Calculated properties

compound	system	functional	remark	result
clean Al(111) single-crystal surface	ordered monolayer of the amine C18H39N (R-NH2 → RNH2*, R = octadecyl), 3.63 molecules per nm², 1 per cell	optB88-vdW on rev-vdW-DF2 geometries	not checked against measurements; a thicker slab binds a little more weakly	energy of reaction per attached molecule starting from the unfunctionalised substrate and the gas (negative if downhill) -2.78 eV
clean Ag(111) single-crystal surface	ordered monolayer of the phosphonic acid C6H2F5O3P (R-PO(OH)2 → RPO3H* + ½ H2, R = pentafluorophenyl), 3.47 molecules per nm², 2 per cell	rev-vdW-DF2	not checked against measurements	energy of reaction per attached molecule starting from the unfunctionalised substrate and the gas (negative if downhill) -1.46 eV; monolayer formation energy per unit area from the uncoated surface and the gas (negative if favourable) -5.1 eV/nm²; bare-substrate work function 4.78 eV
clean GaN(10-10)	ordered monolayer of the carboxylic acid C13H26O2 (R-COOH → RCOO* + H*, R = dodecyl, H* on a surface anion), 2.43 molecules per nm², 2 per cell	BEEF-vdW on rev-vdW-DF2 geometries	not checked against measurements	energy of reaction per attached molecule starting from the unfunctionalised substrate and the gas (negative if downhill) -3.85 eV
bare rutile SnO2(110)	ordered monolayer of the carboxylic acid C5H10O2 (R-COOH → RCOO* + H*, R = butyl, H* on a surface anion), 2.33 molecules per nm², 1 per cell	r²SCAN+rVV10 on rev-vdW-DF2 geometries	not checked against measurements; sensitive to the slab's thickness	energy of reaction per attached molecule starting from the unfunctionalised substrate and the gas (negative if downhill) -3.23 eV
bare Au(111)	ordered monolayer of the thiol C11H22S (R-SH → RS* + ½ H2, R = undec-10-enyl), 3.92 molecules per nm², 2 per cell	optB88-vdW on rev-vdW-DF2 geometries	not checked against measurements; without the metal adatoms that real thiolates bind; without the herringbone reconstruction	energy of reaction per attached molecule starting from the unfunctionalised substrate and the gas (negative if downhill) -1.67 eV
H-terminated diamond(111), with one H on each top C atom	ordered monolayer of the alkene C10H20 (C-H* + R-CH=CH2 → C-CH2CH2R*, R = octyl), 4.56 molecules per nm², 1 per cell	r²SCAN+rVV10 on rev-vdW-DF2 geometries	not checked against measurements	energy of reaction per attached molecule starting from the unfunctionalised substrate and the gas (negative if downhill) -1.06 eV
clean AlN(10-10)	ordered monolayer of the thiol C11H22S (R-SH → RS* + H*, R = undec-10-enyl, H* on a surface anion), 4.32 molecules per nm², 2 per cell	rev-vdW-DF2	not checked against measurements	energy of reaction per attached molecule starting from the unfunctionalised substrate and the gas (negative if downhill) -3.77 eV; monolayer formation energy per unit area from the uncoated surface and the gas (negative if favourable) -16.3 eV/nm²
clean β-Ga2O3 (010) surface	ordered monolayer of the amine C10H6F17N (R-NH2 → RNH2*, R = 1H,1H,2H,2H-perfluorodecyl), 2.91 molecules per nm², 2 per cell	optB88-vdW on rev-vdW-DF2 geometries	not checked against measurements; the uncoated surface has a lower, rebuilt form	energy of reaction per attached molecule starting from the unfunctionalised substrate and the gas (negative if downhill) -2.89 eV